Q: What does DFT (r2SCAN) give for interstitial Mo in wurtzite GaN (P63mc) (charge +4, atom: N with 1 Mo at 1.75 Å and 3 Ga at 2.03 to 2.21 Å, 1.8 Å from the defect)?
A: The ground-state q_Bader(N) is -1.28 e and the defect-induced change in the Bader charge on nitrogen is 0.33 e.